[r2SCAN] Cs2CaSnO4 in P2/c: electronic permittivity by r2SCAN = 3.82
[r2SCAN+rVV10] NaScSe2 in P3m1 (remark: without LO-TO splitting): top optical phonon = 288 cm-1
[r2SCAN] Ta2N3 in R-3c: calculated band gap = 0.00 eV
[r2SCAN] MgSn4Te5 in P3m1: volume = 33.6 Å³/atom
[HSE06] GeSeF2 in I-4m2: calculated band gap = 0.48 eV
[r2SCAN] NaTaB2O6 in Pna21: volume = 12.7 Å³/atom
[r2SCAN] Ba4HfSn3O12 in Im-3m: hole mass in the heaviest direction = 2.01 mₑ, holes' distance to the next band at their edge = 0.00 eV, electrons' least distance to the next band, among the states near their edge = 2.30 eV, holes' least distance to the next band, among the states near their edge = 0.00 eV, distance from the electrons' edge to the other spin's = 0.00 eV, distance from the holes' edge to the other spin's = 0.00 eV
[r2SCAN+rVV10] CaSiH in R-3m: energy of formation = -0.54 eV/atom
[r2SCAN+U] InAlMoO6 in P321: energy of formation = -2.29 eV/atom
[r2SCAN] LiNbSi2O7·3H2O in P1: calculated band gap = 4.34 eV
[r2SCAN, for the best-conducting or the mean polarisation] LuPt2Ga2 in I4/mmm: energy of the lowest plasmon for the best-conducting or the mean polarisation = 15.09 eV
[r2SCAN, harmonic] Cs2ZrSeCl4 in P4mm: lowest optical phonon at Γ (negative if imaginary) by r2SCAN = 36 cm⁻¹, highest phonon at Γ without the LO shift by r2SCAN = 282 cm⁻¹, lowest phonon among the waves that double the cell (negative if imaginary) by r2SCAN = 16 cm⁻¹, most imaginary phonon (negative, or 0 if there is none) by r2SCAN = 0 cm⁻¹, top of the phonon spectrum by r2SCAN = 315 cm⁻¹, mean phonon frequency by r2SCAN = 121 cm⁻¹
[r2SCAN] RbCuTiTe3 in C2221 (remark: without LO-TO splitting): top optical phonon = 321 cm-1
[r2SCAN] LiLa2CuO4 in P4/mmm (remark: without LO-TO splitting): top optical phonon = 723 cm-1
[anisotropic Eliashberg theory in r2SCAN] TiTcSb in I4/mmm: superconducting temperature by anisotropic Eliashberg theory in r2SCAN = 3.0 K
[r2SCAN] KBaNb2O6 in Fm-3m: least plasma energy over polarisations = 3.83 eV, share of sunlight that a flat surface absorbs = 54 %, plasmonic quality −ε1/ε2 at 633 nm = 0.00, reflectance at 633 nm = 0.0 %, transmittance of daylight through a film 10 nm thick = 98 %, contrast of the reflectance between polarisations at 633 nm = 0 points
[an independent-particle absorption spectrum (r2SCAN+rVV10, shifted to HSE06's gap)] Cs2PdBr4Cl2 in I4/mmm: limiting solar efficiency of a film 50 nm thick = 8.0 %, birefringence at 589 nm = 0.659, refractive index at 589 nm = 2.73, calculated height of the onset of absorption above the band gap = 0.79 eV
[r2SCAN] YRu2SiC in Cmcm: share of sunlight that a flat surface absorbs = 47 %, plasmonic quality −ε1/ε2 at 532 nm = 0.00, reflectance at 532 nm = 49 %, transmittance of daylight through a film 10 nm thick = 25 %, contrast of the reflectance between polarisations at 532 nm = 8 points, ratio of the second-greatest to the greatest of the three principal plasma energies = 0.87
[r2SCAN+rVV10, for the best-conducting or the mean polarisation] Ti2InB2 in P-6m2: energy of the lowest plasmon for the best-conducting or the mean polarisation = 18.34 eV
[r2SCAN] thorium diselenide in P4/n: electronic permittivity = 8.99, lowest optical vibration = 48 cm⁻¹, highest vibration at Γ, with the longitudinal shift = 220 cm⁻¹, total width of the hyperbolic ranges = 56 cm⁻¹, lowest polar vibration = 50 cm⁻¹
[r2SCAN] Dy5S7 in C2/m: bulk modulus = 85 GPa
[HSE06] SnSb2Te3I2 in R-3m: calculated band gap = 0.92 eV
[r2SCAN] gold(III) oxide in Fdd2: hydrostatic piezoelectric coefficient = 1.4 pC/N, least principal strain coefficient in a field along the polar axis = -1.7 pC/N, largest piezoelectric shear coefficient = 8.1 pC/N, largest coupling of a shear thickness vibration = 2.3 %
[r2SCAN+rVV10] MgBe2Ta2N4 in R-3m: energy of formation = -1.24 eV/atom